Calculated properties

Calculations on HfSb5U3 (No. 193) with r2SCAN+rVV10 yield a band centre from the Fermi level (filled shells, Sb 5s) of -9.69 eV, an electrons per atom (filled shells, Sb 5p) of 3.3 and a band centre from the Fermi level (filled shells, Sb 5p) of -3.03 eV.